{"compound": "clean W(100) surface", "system": "one impact of a neutral 15 eV He atom, incident along the normal, on a line that passes 0.77 Å from W at the top and 1.23 Å from W 1.5 Å below the top, slab at 0 K, at the moment of the greatest force on the projectile", "method": "DFT-r2SCAN", "remark": "not checked against measurements; one trajectory, not a mean", "potential energy (relative to the slab at rest and the projectile far away) [eV]": 9.76}